DFT results

ωB97X-D3(BJ) run on gas-phase reaction Ga(CH3)2I + HI → Ga(CH3)I2 + CH4 finished: reacting Ga-C bond length in reactant 1 = 1.95 angstrom, Ga–C Mayer bond order in the first reactant (reacting bond) = 1.08, Hirshfeld charge of Ga in the first reactant = 0.47 e, bond distance d(H–I) (reactant 2, reacting bond) = 1.61 angstrom, Mayer bond order (MBO) of the reactive H–I bond in the second reactant = 0.99
ωB97X-D3(BJ) run on post-reaction complex of the ligand exchange GaH2(C2H5) + AlH3 → GaH3 + AlH2(C2H5) in the gas phase, singlet finished: Ga-C bond length (bond that breaks during the reaction) = 3.87 angstrom, Mayer bond order of the Ga–C bond broken in the reaction = 0.00, Al-H bond length (bond that breaks during the reaction) = 3.52 angstrom, Mayer bond order of the Al–H bond broken in the reaction = 0.00, d(Ga–H) for the bond formed by the reaction = 1.55 angstrom, Ga–H Mayer BO (bond made in the reaction) = 0.97